Computed values

When Zn_Co in CsCo2Se2 (cesium cobalt selenide) (No. 139) (with 25% zinc) is calculated with DFT-r2SCAN, the DOS within ~0.4 eV of E_F is 0.260 states/eV per atom, the spin polarization near E_F is -99.80 %, the total spin magnetic moment of the cell is 7 Bohr magnetons and the maximum site-projected spin moment is 2.173 Bohr magnetons.
When ordered Zr0.5Ti0.5Fe (No. 123) is calculated with DFT-HSE06 (remark: doubtful: the average over energy may be far from the value at the Fermi level itself, and can even change the other way), the DOS within ~0.4 eV of E_F is 0.174 states/eV per atom.
We ran r2SCAN+SOC on the Au-Ag-Cu-In compound Au2AgCuIn2 (No. 115) and found that its DOS within ~0.4 eV of E_F is 0.368 states/eV per atom.
When Mg2RuGa3 (R-3m) is calculated with DFT-HSE06, the DOS within ~0.4 eV of E_F is 0.321 states/eV per atom.
When Zr substituting for Hf in HfPd4Al3 (R-3m) (1 in 4) is calculated with r2SCAN+rVV10, the DOS within ~0.4 eV of E_F is 0.440 states/eV per atom.
When Mg2CrMn3S8 (magnesium chromium manganese sulfide) (No. 166) is calculated with DFT (LDA), the DOS within ~0.4 eV of E_F is 0.661 states/eV per atom, the spin polarization near E_F is 30.52 % and the maximum site-projected spin moment is 4.034 Bohr magnetons.
We ran DFT-PBEsol on neutral W_Al in V-W-Al compound V3W2Al (No. 123) (supercell size: 24 atoms) and found that its DOS within ~0.4 eV of E_F is 0.834 states/eV per atom.
When a neutral Al vacancy (next to 4 Al, 2 B and 8 Ru) in Ru4Al3B2 (P4/mmm) (36-atom cell) is calculated with HISS, the DOS within ~0.4 eV of E_F is 0.210 states/eV per atom.
We ran DFT-r2SCAN on HfZrO (hafnium zirconium oxide) (No. 10) and found that its DOS within ~0.4 eV of E_F is 0.386 states/eV per atom, its Voigt–Reuss–Hill shear modulus is 110.9 GPa, its E_VRH is 274.4 GPa, its enthalpy of mixing ΔH_mix from the Pnnm end members Zr2O and Hf2O is 3.596 meV/atom, its VRH Poisson's ratio is 0.237 and its polycrystalline longitudinal sound velocity is 5.629 km s⁻¹.
When neutral Vac_Pt (next to 12 Pt) in Sc-Pt compound ScPt7 (No. 225) (supercell size: 32 atoms) is calculated with DFT-HSE06, the DOS within ~0.4 eV of E_F is 0.756 states/eV per atom.
When Au substituting for Cu (next to 12 Cu) in AgCu4 (I4/mmm) (1 in 20) is calculated with DFT-HSE06, the DOS within ~0.4 eV of E_F is 0.225 states/eV per atom.
When neutral Pt_Mg in Mg-Y-Pt compound MgYPt6 (No. 123) (supercell size: 32 atoms) is calculated with DFT-PBEsol, the DOS within ~0.4 eV of E_F is 0.803 states/eV per atom.